DFT results

According to PBE, BaIBr in Pnma has a magnetic moment per atom of 0.00 μB/atom.
At the r2SCAN level, WReC in P63/mmc shows a magnetic moment per atom of 0.00 μB/atom.
According to r2SCAN+rVV10, Pb$_{2}$InO$_{3}$Br in P222$_{1}$ has a magnetic moment per atom of 0.00 μB/atom.
At the PBE level, AlB2-type MnB$_{2}$ shows a magnetic moment per atom of 0.00 μB/atom. In the lab, it shows a saturation moment per atom of 0.19 μB (per Mn atom, corrected for Mn3B4 impurity).
At the HSEsol level, the barium lead fluoride BaPb$_{2}$F$_{6}$ in P$\bar{6}$2m shows a magnetic moment per atom of 0.00 μB/atom.
At the r2SCAN level, the Sc-Pt-Zn compound ScPtZn$_{2}$ in Fm$\bar{3}$m shows a magnetic moment per atom of 0.00 μB/atom.
According to PBE, the Y-Ir-Cd compound Y$_{2}$IrCd in Fm$\bar{3}$m has a magnetic moment per atom of 0.00 μB/atom.
At the PBE level, α-FeSO4 in Cmcm shows a magnetic moment per atom of 0.00 μB/atom.